{"formula": "unsupported 6-cation-layer Hf₀.₅Zr₀.₅O₂ (100) slab cleaved from the antipolar Pbca phase", "case": "indexed on a 10.0 × 5.2 × 5.1 Å cell, Hf and Zr in alternate planes, with 2 × (O replaced by NH) on each face per 27 Å² cell", "xc": "r2SCAN+rVV10", "remark": "the same calculation in HSE06 missed its lab check; sensitive to the arrangement of H; the k-mesh can miss a band edge", "depth of the bulk valence band maximum below the average of the two surface vacuum levels [eV]": 6.30}